First-principles data

Within HISS, the (V_O–H_i) defect complex in baddeleyite-type hafnia (O site in a shell of 4 Hf, mean radius 2.20 Å, charge states 0 and -1 with net moments of 1 μB and 0 μB respectively, the 0 state being metastable) (remark: one charge is never the lowest (negative U)) is found to have a mass-weighted structural difference ΔQ = (Σ mi ΔR_i²)^½ between charge states 0 and -1 of 4.37 amu^½ Å and a largest single-atom relaxation between charge states 0 and -1 of 1.57 Å.